Task: estimate the PBEsol result for SrMgO2 (Cmcm).
Answer: heat of formation -2.68 eV per atom

Q: What does r2SCAN give for ordered Ba0.5Ca0.5Te (P4/mmm, #123)?
A: The heat of formation is -1.93 eV per atom.

Q: What does PBEsol give for Fe5Si (P4/mmm, #123) (remark: doubtful: it relaxed to a cell whose proportions differ from the given one's by over 8%)?
A: The heat of formation is -0.19 eV per atom.

Task: estimate the PET-OMat-S (machine-learned potential) result for La3InN2 (P63/mmc, #194).
Answer: heat of formation -1.06 eV per atom

Task: estimate the PBEsol+D3(BJ) result for CsBiH (C2/m) (remark: doubtful: it includes the strain energy of another functional's geometry).
Answer: heat of formation -0.16 eV per atom

Task: estimate the rVV10 result for In4SSeTe4 (Cm, #8).
Answer: heat of formation -0.31 eV per atom

Q: What does PET-MAD-S 1.6 (machine-learned potential) give for ordered Hf0.25Ti0.75Ge (Pmmm, #47)?
A: The heat of formation is -0.46 eV per atom.

Q: What does PBEsol give for C7Si5 (Pm, #6)?
A: The heat of formation is 0.42 eV per atom.

Task: estimate the r2SCAN result for Y3Au4As4 (Immm).
Answer: heat of formation -0.74 eV per atom

Q: What does HSE06 give for LiBaSbICl5 (P1) (remark: doubtful: it includes the strain energy of another functional's geometry)?
A: The heat of formation is -1.62 eV per atom.

Task: estimate the optB88-vdW result for TiTa3Nb2Ru6 (P4mm, #99) (remark: doubtful: it includes the strain energy of another functional's geometry).
Answer: heat of formation -0.35 eV per atom

Q: What does MACE-MPA-0 (machine-learned potential) give for Y6Ir4AgAu (I4/mmm)?
A: The heat of formation is -0.75 eV per atom.

Q: What does MS-PBEl give for Sc3RhGaAl2SnGe (Ima2, #46) (remark: doubtful: it includes the strain energy of another functional's geometry)?
A: The heat of formation is -0.80 eV per atom.

Q: What does r2SCAN give for ZnPbSi4N2 (P-6m2, #187) (remark: doubtful: it includes the strain energy of another functional's geometry)?
A: The heat of formation is 0.21 eV per atom.

Q: What does r²SCAN+SOC give for HfNb2Si3Ge3 (C2)?
A: The heat of formation is -0.42 eV per atom.

Task: estimate the PBEsol result for InGaPSb (P-4m2).
Answer: heat of formation -0.12 eV per atom